Formula	Case	Theory	Remark	Ca 2p binding energy minus that of calcium substituting for hafnium in charge state -2 [eV]
monoclinic HfO2	calcium–lithium defect pair (Ca(Hf)–Li(i)), charge -1, atom: Ca with 7 O at 2.22 to 2.41 Å and 1 Li at 2.33 Å, part of the defect	PBEsol ΔSCF on r2SCAN geometries	such values missed their lab check, which had only other elements	0.20